Computed values

Formula	System	Theory	Remark	Result
thermal ALD of TiAl on Al-terminated γ-TiAl(110) using sequential pulses of TiF4, Al(CH3)3 and H2	doses: 10 Pa for 2 s then 100 Pa for 10 s then 100 Pa for 10 s, with 5 s purges	a mean-field microkinetic model on rev-vdW-DF2 (worse than guessing on published processes)	this model missed its lab check; saturation is unsure, as dense layers rebuild the surface; no growth of TiAl, with solid TiC favoured; that may be false, as this functional puts deposition too far uphill; not yet steady; the outcome rests on a by-product's vapour pressure, which is very unsure	net GPC (Al, 300 °C) 0.025 atoms/nm²; net GPC (Ti, 300 °C) 0.00 atoms/nm²
thermal ALD of RuAl on Al-terminated RuAl(100) from Ru(acac)2(CO)2, then Al(CH3CH(CH2)CH3)3	doses: 10 Pa for 2 s then 100 Pa for 10 s, with 5 s purges, acac: acetylacetonate	a mean-field microkinetic model on rev-vdW-DF2 (worse than guessing on published processes)	this model missed its lab check; the model has no sink for the precursor's carbon, so any that stays limits growth; no growth of RuAl, with solid Al2O3 favoured; that may be false, as this functional puts deposition too far uphill; the co-reactant alone keeps depositing its own metal	net GPC (Al, 100 °C) 0.00 atoms/nm²; net GPC (Ru, 100 °C) 0.00 atoms/nm²; net GPC (Al, 200 °C) 0.00 atoms/nm²; net GPC (Ru, 200 °C) 0.00 atoms/nm²; net GPC (Al, 300 °C) 0.00 atoms/nm²; net GPC (Ru, 300 °C) 0.00 atoms/nm²